Simulation summary

Q: What does PBEsol give for Al1 As4 B2 In1 (Pmm2, no. 25)?
A: The K0 is 89 GPa.

Q: What does rVV10+SOC give for Mg2Cd2STe3 (Pmm2)?
A: The transverse wave speed cT in a polycrystalline solid is 1.714 km/s and the elastic-constant Debye temperature TD is 180.2 K.

Task: estimate the r2SCAN result for CrB-type ZrPd.
Answer: density 8.626 g cm⁻³, mean NN distance 2.797 Å, lattice parameter along the a axis 3.370 Å, cell parameter along the b axis 10.42 Å, c 4.334 Å and avg. NN distance at the Pd site (11 neighbors) 2.937 Å

Q: What does rVV10 give for Hf2 S2 Se4 Sn1 (P3m1, no. 156)?
A: The min. optical phonon freq. at Γ (imag. as negative) is 17.60 cm^-1.

Task: estimate the MACE-MPA-0 (machine-learned potential) result for Cs3SeO4H (P-43m).
Answer: VRH shear modulus G 9.02 GPa, Young's modulus (Voigt–Reuss–Hill average) 23.31 GPa, c11 27.50 GPa, c12 14.26 GPa, c44 11.11 GPa and ν (Hill average) 0.292

Task: estimate the r2SCAN result for Ca4BiSeSI (I-4m2).
Answer: static relative permittivity 23.8

Task: estimate the PET-MAD-S 1.6 (machine-learned potential) result for Cs2AuCl (Cmcm).
Answer: average volume per atom 41.6 Å^3/atom

Q: What does r²SCAN+rVV10 give for Pt1 Rh1 Sc2 (P4/mmm, no. 123)?
A: The average volume per atom is 17.0 Å^3/atom.